amorphous InGaZnO4 (cooled at 270 K/ps), Zn atom (neighbours O at 1.89, 2.01, 2.01 and 2.14 Å; nearest metal Zn at 2.72 Å; 2.88 Å from the defect) at interstitial H (charge +1; as a hydroxyl; nearest metals In at 2.6 Å, In at 2.7 Å, In at 2.8 Å, Ga at 2.8 Å and Zn at 2.9 Å); HSE06 ΔSCF on r²SCAN geometries (remark: not checked against measurements; a learned potential made the glass; includes a lasting rearrangement of the glass; without the cell's charged background, about 0.2 eV higher per unit of positive charge); Zn 2p core-level binding energy shift relative to the Zn average in the defect-free film 0.34 eV
gas-phase dissociation Rh(hfac)(CO)2⁺ → Rh(CO)2 + hfac⁺ (rearranged), hfac: hexafluoroacetylacetonato; ωB97M-V//ωB97X-D3(BJ) (remark: not checked against measurements); dissociation energy D_0 5.67 eV